Simulation summary

diffusion of Zn along the fcc Cu Σ5 (310)[001] symmetric tilt GB was studied in RPBE (remark: the same calculation in r2SCAN missed its lab check), where its Q = E_f + E_m along [001] (E_f = 0 if no defect must form) equals 0.72 eV.